According to SevenNet-0 (machine-learned potential), rhombohedral scandium aluminate (ScAlO3) (R-3, No. 148) (R3 order with 64% unlike pairs) has an enthalpy of formation of -3.3 eV/atom.

At the PBE level, tetragonal rubidium tetrachloroplatinate (Rb2PtCl4) (P4/mmm, No. 123) shows an enthalpy of formation of -1.4 eV/atom.

According to PBE, orthorhombic YHO2 (Pnma, No. 62) has an enthalpy of formation of -2.7 eV/atom.

At the LDA level, W4CoP (P4/mcc) (remark: doubtful: it includes the strain energy of another functional's geometry) shows an enthalpy of formation of -0.2 eV/atom.

According to LDA, Bi2ScLuO6 (P3m1) (remark: doubtful: it includes the strain energy of another functional's geometry) has an enthalpy of formation of -2.5 eV/atom.

According to PBEsol, hexagonal Au2HgInSn (P-6m2, No. 187) has an enthalpy of formation of -0.1 eV/atom.

At the PET-OMat-S (machine-learned potential) level, ZnSiH6 (Imma) shows an enthalpy of formation of 0.2 eV/atom.

At the PET-OMAD-S (machine-learned potential) level, TiSnS3Se (P3m1) (remark: doubtful: it includes the strain energy of another functional's geometry) shows an enthalpy of formation of -0.8 eV/atom.

According to PBE, cubic NaW2O6 (Fm-3m, No. 225) (remark: doubtful: it includes the strain energy of another functional's geometry) has an enthalpy of formation of -2.2 eV/atom.

According to PBEsol, monoclinic YScSi2O7 (C2/c, No. 15) (C2 order with 33% unlike pairs) has an enthalpy of formation of -3.3 eV/atom.

At the rVV10 level, GeO (Cmce) shows an enthalpy of formation of -1.2 eV/atom. When GeO (phase not stated) is measured, the formation enthalpy is -261.9 kJ/mol (298 K).

According to LDA, rhombohedral CaMgPt3O8 (R3m, No. 160) has an enthalpy of formation of -1.6 eV/atom.

At the PBE level, monoclinic Ti6TaVC4 (Cm, No. 8) shows an enthalpy of formation of -0.6 eV/atom.

At the vdW-DF-C09 level, rhombohedral MnSnS3 (R3m, No. 160) shows an enthalpy of formation of -0.6 eV/atom.

According to PBEsol, tetragonal ordered W0.5Mo0.5O3 (P4/mmm, No. 123) (remark: doubtful: it includes the strain energy of another functional's geometry) has an enthalpy of formation of -2.0 eV/atom.

At the MACE-MPA-0 (machine-learned potential) level, trigonal Hf4W2BN (P-3m1, No. 164) shows an enthalpy of formation of -0.3 eV/atom.